DFT results

Within HSE06 + spin-orbit coupling, the junction between GaSb and In0.4375Al0.5625As0.8125Sb0.1875, strained to AlAs0.3125Sb0.6875 (001) is found to have a conduction band lineup (In0.4375Al0.5625As0.8125Sb0.1875 measured from GaSb) of -0.270 eV, a valence band lineup (GaSb measured from In0.4375Al0.5625As0.8125Sb0.1875) of 0.774 eV, a calculated band gap of GaSb of 0.671 eV and a calculated band gap of In0.4375Al0.5625As0.8125Sb0.1875 of 1.176 eV. Within a dielectric-dependent hybrid + spin-orbit coupling, Ba0.5Pb0.5TiO3/CaHf0.5Ti0.5O3 on CaHf0.5Ti0.5O3(001) (remark: this method failed a lab check: barrier for electrons) is found to have a conduction band lineup (CaHf0.5Ti0.5O3 measured from Ba0.5Pb0.5TiO3) of 1.190 eV. the junction between GaP and GaAsP (81.25% P), strained to GaP (001) was studied in HSE06 + spin-orbit coupling, where its conduction band lineup (GaAs0.1875P0.8125 measured from GaP) equals -0.011 eV, its valence band lineup (GaP measured from GaAs0.1875P0.8125) equals -0.165 eV, its calculated band gap of GaP equals 2.218 eV and its calculated band gap of GaAs0.1875P0.8125 equals 2.042 eV. Within a dielectric-dependent hybrid + spin-orbit coupling, the junction between BaZrO3 and BaSnO3, strained to BaSnO3 (001) (remark: this method failed a lab check: barrier for electrons) is found to have a conduction band lineup (BaSnO3 measured from BaZrO3) of -2.344 eV. the junction between GaAs and InGaP (25% In), strained to AlAs0.375P0.625 (001) was studied in HSE06 + spin-orbit coupling, where its conduction band lineup (In0.25Ga0.75P measured from GaAs) equals 0.202 eV, its valence band lineup (GaAs measured from In0.25Ga0.75P) equals 0.570 eV, its calculated band gap of GaAs equals 1.410 eV and its calculated band gap of In0.25Ga0.75P equals 2.181 eV. Within HSE06 + spin-orbit coupling, the junction between InP and In0.6875Ga0.3125As0.8125P0.1875, strained to InAs (001) is found to have a conduction band lineup (In0.6875Ga0.3125As0.8125P0.1875 measured from InP) of -0.376 eV, a valence band lineup (InP measured from In0.6875Ga0.3125As0.8125P0.1875) of -0.309 eV, a calculated band gap of InP of 1.008 eV and a calculated band gap of In0.6875Ga0.3125As0.8125P0.1875 of 0.323 eV. the junction between YInO3 and Ca0.5Pb0.5ZrO3, strained to PbHfO3 (001) was studied in a dielectric-dependent hybrid + spin-orbit coupling (remark: this method failed a lab check: barrier for electrons), where its conduction band lineup (Ca0.5Pb0.5ZrO3 measured from YInO3) equals 0.572 eV. Within a dielectric-dependent hybrid + spin-orbit coupling, the junction between LaGa0.25Sc0.75O3 and Ba0.5Sr0.5HfO3, strained to Ba0.5Sr0.5HfO3 (001) (remark: this method failed a lab check: barrier for electrons) is found to have a conduction band lineup (Ba0.5Sr0.5HfO3 measured from LaGa0.25Sc0.75O3) of -0.688 eV. Within HSE06 + spin-orbit coupling, the junction between Hg0.0625Zn0.9375Se0.375Te0.625 and MgSe, strained to MgSe (001) is found to have a conduction band lineup (MgSe measured from Hg0.0625Zn0.9375Se0.375Te0.625) of 0.284 eV, a valence band lineup (Hg0.0625Zn0.9375Se0.375Te0.625 measured from MgSe) of 1.596 eV, a calculated band gap of Hg0.0625Zn0.9375Se0.375Te0.625 of 1.644 eV and a calculated band gap of MgSe of 3.524 eV. the junction between InAlAs (56.25% In) and In0.4375Ga0.5625As0.8125Sb0.1875, strained to InP (001) was studied in HSE06 + spin-orbit coupling, where its conduction band lineup (In0.4375Ga0.5625As0.8125Sb0.1875 measured from In0.5625Al0.4375As) equals -0.357 eV, its valence band lineup (In0.5625Al0.4375As measured from In0.4375Ga0.5625As0.8125Sb0.1875) equals -0.433 eV, its calculated band gap of In0.5625Al0.4375As equals 1.293 eV and its calculated band gap of In0.4375Ga0.5625As0.8125Sb0.1875 equals 0.503 eV. the junction between InAlAs (18.75% In) and AlGaAs (68.75% Al), strained to GaAs (001) was studied in HSE06 + spin-orbit coupling, where its conduction band lineup (Al0.6875Ga0.3125As measured from In0.1875Al0.8125As) equals 0.115 eV, its valence band lineup (In0.1875Al0.8125As measured from Al0.6875Ga0.3125As) equals -0.009 eV, its calculated band gap of In0.1875Al0.8125As equals 1.848 eV and its calculated band gap of Al0.6875Ga0.3125As equals 1.954 eV. the junction between Hg0.5Zn0.5S0.625Te0.375 and Zn0.5Mg0.5Se0.8125Te0.1875, strained to InP (001) was studied in HSE06 + spin-orbit coupling, where its conduction band lineup (Zn0.5Mg0.5Se0.8125Te0.1875 measured from Hg0.5Zn0.5S0.625Te0.375) equals 1.054 eV, its valence band lineup (Hg0.5Zn0.5S0.625Te0.375 measured from Zn0.5Mg0.5Se0.8125Te0.1875) equals 0.569 eV, its calculated band gap of Hg0.5Zn0.5S0.625Te0.375 equals 0.884 eV and its calculated band gap of Zn0.5Mg0.5Se0.8125Te0.1875 equals 2.508 eV. Within HSE06 + spin-orbit coupling, Hg0.3125Zn0.6875S/ZnSe0.6875Te0.3125 on GaAs(001) is found to have a conduction band lineup (ZnSe0.6875Te0.3125 measured from Hg0.3125Zn0.6875S) of 0.687 eV, a valence band lineup (Hg0.3125Zn0.6875S measured from ZnSe0.6875Te0.3125) of -0.823 eV, a calculated band gap of Hg0.3125Zn0.6875S of 1.971 eV and a calculated band gap of ZnSe0.6875Te0.3125 of 1.835 eV. the junction between KTaO3 and La0.5Bi0.5ScO3, strained to PbSn0.5Ti0.5O3 (001) was studied in a dielectric-dependent hybrid + spin-orbit coupling (remark: this method failed a lab check: barrier for electrons), where its conduction band lineup (La0.5Bi0.5ScO3 measured from KTaO3) equals 0.996 eV. the junction between AlGaN (62.5% Al) and AlGaN (75% Al), strained to AlN (0001) was studied in HSE06 + spin-orbit coupling, where its conduction band lineup (Al0.75Ga0.25N measured from Al0.625Ga0.375N) equals 0.196 eV, its calculated band gap of Al0.625Ga0.375N equals 4.692 eV and its calculated band gap of Al0.75Ga0.25N equals 5.042 eV. the junction between In0.1875Al0.5625Ga0.25As0.9375Sb0.0625 and Ge, strained to Ge (110) was studied in HSE06 + spin-orbit coupling (remark: this method failed a lab check: barrier for electrons), where its conduction band lineup (Ge measured from In0.1875Al0.5625Ga0.25As0.9375Sb0.0625) equals -0.138 eV. Within HSE06 + spin-orbit coupling, the junction between GaAs and In0.4375Al0.0625Ga0.5P, strained to GaAs (001) is found to have a conduction band lineup (In0.4375Al0.0625Ga0.5P measured from GaAs) of 0.259 eV, a valence band lineup (GaAs measured from In0.4375Al0.0625Ga0.5P) of 0.494 eV, a calculated band gap of GaAs of 1.304 eV and a calculated band gap of In0.4375Al0.0625Ga0.5P of 2.058 eV. AgNbO3/KTa0.75Nb0.25O3 on KTaO3(001) was studied in a dielectric-dependent hybrid + spin-orbit coupling (remark: this method failed a lab check: barrier for electrons), where its conduction band lineup (KTa0.75Nb0.25O3 measured from AgNbO3) equals 0.398 eV. the junction between PbTiO3 and KTa0.25Nb0.75O3, strained to PrScO3 (001) was studied in a dielectric-dependent hybrid + spin-orbit coupling (remark: this method failed a lab check: barrier for electrons), where its conduction band lineup (KTa0.25Nb0.75O3 measured from PbTiO3) equals -0.324 eV. Within HSE06 + spin-orbit coupling, the junction between InAlP (93.75% In) and InAs, strained to InP (001) is found to have a conduction band lineup (InAs measured from In0.9375Al0.0625P) of -0.558 eV, a valence band lineup (In0.9375Al0.0625P measured from InAs) of -0.607 eV, a calculated band gap of In0.9375Al0.0625P of 1.483 eV and a calculated band gap of InAs of 0.319 eV. the junction between InAsP (93.75% P) and InGaP (87.5% In), strained to InP (001) was studied in HSE06 + spin-orbit coupling, where its conduction band lineup (In0.875Ga0.125P measured from InAs0.0625P0.9375) equals 0.038 eV, its valence band lineup (InAs0.0625P0.9375 measured from In0.875Ga0.125P) equals -0.003 eV, its calculated band gap of InAs0.0625P0.9375 equals 1.309 eV and its calculated band gap of In0.875Ga0.125P equals 1.345 eV. the junction between GaN and InAlN (18.75% In), strained to ZnO (0001) was studied in HSE06 + spin-orbit coupling, where its conduction band lineup (In0.1875Al0.8125N measured from GaN) equals 0.387 eV, its calculated band gap of GaN equals 3.036 eV and its calculated band gap of In0.1875Al0.8125N equals 3.665 eV. the junction between Hg0.25Zn0.75Se0.75Te0.25 and Zn0.25Cd0.75S0.4375Se0.5625, strained to InP (001) was studied in HSE06 + spin-orbit coupling, where its conduction band lineup (Zn0.25Cd0.75S0.4375Se0.5625 measured from Hg0.25Zn0.75Se0.75Te0.25) equals -0.106 eV, its valence band lineup (Hg0.25Zn0.75Se0.75Te0.25 measured from Zn0.25Cd0.75S0.4375Se0.5625) equals 0.707 eV, its calculated band gap of Hg0.25Zn0.75Se0.75Te0.25 equals 1.199 eV and its calculated band gap of Zn0.25Cd0.75S0.4375Se0.5625 equals 1.800 eV. the junction between AlAsP (12.5% P) and Al0.25Ga0.75As0.9375P0.0625, strained to GaAs (001) was studied in HSE06 + spin-orbit coupling, where its conduction band lineup (Al0.25Ga0.75As0.9375P0.0625 measured from AlAs0.875P0.125) equals 0.168 eV, its valence band lineup (AlAs0.875P0.125 measured from Al0.25Ga0.75As0.9375P0.0625) equals -0.470 eV, its calculated band gap of AlAs0.875P0.125 equals 1.974 eV and its calculated band gap of Al0.25Ga0.75As0.9375P0.0625 equals 1.672 eV. Within HSE06 + spin-orbit coupling, GaSb/MgS0.4375Te0.5625 on GaSb(110) (remark: this method failed a lab check: barrier for electrons) is found to have a conduction band lineup (MgS0.4375Te0.5625 measured from GaSb) of 0.458 eV. Within HSE06 + spin-orbit coupling, the junction between ZnCdTe (93.75% Zn) and GaSb, strained to GaSb (110) (remark: this method failed a lab check: barrier for electrons) is found to have a conduction band lineup (GaSb measured from Zn0.9375Cd0.0625Te) of -0.542 eV. the junction between SrZr0.5Ti0.5O3 and BiInO3, strained to SrZr0.5Ti0.5O3 (001) was studied in a dielectric-dependent hybrid + spin-orbit coupling (remark: this method failed a lab check: barrier for electrons), where its conduction band lineup (BiInO3 measured from SrZr0.5Ti0.5O3) equals 0.018 eV. Within HSE06 + spin-orbit coupling, the junction between AlSb and AlGaSb (6.25% Al), strained to GaSb (001) is found to have a conduction band lineup (Al0.0625Ga0.9375Sb measured from AlSb) of -0.401 eV, a valence band lineup (AlSb measured from Al0.0625Ga0.9375Sb) of -0.415 eV, a calculated band gap of AlSb of 1.456 eV and a calculated band gap of Al0.0625Ga0.9375Sb of 0.640 eV. the junction between In0.1875Al0.5Ga0.3125As and AlGaAs (81.25% Al), strained to GaAs (001) was studied in HSE06 + spin-orbit coupling, where its conduction band lineup (Al0.8125Ga0.1875As measured from In0.1875Al0.5Ga0.3125As) equals -0.060 eV, its valence band lineup (In0.1875Al0.5Ga0.3125As measured from Al0.8125Ga0.1875As) equals 0.252 eV, its calculated band gap of In0.1875Al0.5Ga0.3125As equals 1.775 eV and its calculated band gap of Al0.8125Ga0.1875As equals 1.967 eV. the junction between Al0.875Ga0.125As0.875Sb0.125 and GaAs, strained to GaAs (001) was studied in HSE06 + spin-orbit coupling, where its conduction band lineup (GaAs measured from Al0.875Ga0.125As0.875Sb0.125) equals -0.081 eV, its valence band lineup (Al0.875Ga0.125As0.875Sb0.125 measured from GaAs) equals -0.236 eV, its calculated band gap of Al0.875Ga0.125As0.875Sb0.125 equals 1.621 eV and its calculated band gap of GaAs equals 1.304 eV. Within HSE06 + spin-orbit coupling, the junction between GaAsSb (81.25% Sb) and AlSb, strained to GaSb (001) is found to have a conduction band lineup (AlSb measured from GaAs0.1875Sb0.8125) of 0.674 eV, a valence band lineup (GaAs0.1875Sb0.8125 measured from AlSb) of 0.411 eV, a calculated band gap of GaAs0.1875Sb0.8125 of 0.371 eV and a calculated band gap of AlSb of 1.456 eV. the junction between AlAsSb (50% Sb) and In0.375Ga0.625As0.8125Sb0.1875, strained to InP (001) was studied in HSE06 + spin-orbit coupling, where its conduction band lineup (In0.375Ga0.625As0.8125Sb0.1875 measured from AlAs0.5Sb0.5) equals -0.810 eV, its valence band lineup (AlAs0.5Sb0.5 measured from In0.375Ga0.625As0.8125Sb0.1875) equals -0.252 eV, its calculated band gap of AlAs0.5Sb0.5 equals 1.566 eV and its calculated band gap of In0.375Ga0.625As0.8125Sb0.1875 equals 0.505 eV.